DFT results

crystal  case  functional  remark  E_vac − EF [eV]
GaSbSe3  isolated sheet  RPBE  -  5.04
ordered NbTe1.5Se0.5  isolated sheet, lattice fixed to that of Hf2Te3Se  DFT (PBE)  doubtful  4.86
CuSnO2  sheet, +1.6% uniaxial strain in its plane, at right angles to a shortest lattice vector, other dimensions held  optB86b-vdW  doubtful  5.48
NbWS2Se2  isolated sheet, biaxially strained in plane by +1.5%  DFT (PBE)  doubtful  5.31
NbW3Se8  isolated sheet  r2SCAN meta-GGA  -  5.42
VSnS4  isolated sheet, lattice fixed to that of NbSnS4  DFT (PBEsol)  -  6.08
tantalum disulfide (TaS2)  isolated sheet, biaxially strained in plane by +3%  DFT (PBEsol)  -  5.14
NaGaSe2  sheet  DFT-LDA  doubtful  5.40
CuCoSeTe  isolated sheet  revPBE  doubtful  4.53
silicon (Si)  isolated sheet  HSEsol  doubtful  4.70
CoBrCl  isolated sheet, biaxially strained in plane by +0.5%  DFT (PBEsol)  -  5.86
SnPtTe4  isolated sheet  DFT (PBEsol)  -  4.73
tantalum diselenide (TaSe2)  isolated sheet  AM05  -  5.46
WAsBr  isolated sheet, biaxially strained in plane by -0.5%  rev-vdW-DF2  -  4.51
ReSSe  isolated sheet  DFT-LDA  doubtful  4.52
FeBi2Se4  isolated sheet, biaxially strained in plane by +6%  DFT-LDA  -  5.42
HfVS4  sheet  DFT (PBE)  -  5.91
PtMoSe4  isolated sheet  r2SCAN meta-GGA  -  4.89
titanium oxybromide (TiOBr)  isolated sheet  DFT (PBEsol)  -  4.81
Ti2STe2Se  isolated sheet, biaxially strained in plane by -0.5%  DFT-LDA  -  5.23
FeCoTe2  sheet  DFT (PBEsol)  doubtful  3.99
PdTaNbS6  isolated sheet, biaxially strained in plane by +3%  DFT (PBE)  -  5.60
ordered Zr0.5Ti0.5Te2  isolated sheet  HSE06 hybrid DFT  -  4.87
ZrSnSe2Te2  isolated sheet, uniaxial Δa/a0 = +4.8% at fixed transverse dimensions, with a the shortest lattice vector  DFT (PBEsol)  -  5.59